DFT results

1. GaB6As [C2], neutral boron vacancy (VB) (site 3 of 12), 32-atom cell, from the pure elements: SevenNet-0 (machine-learned potential) E_form 2.2 eV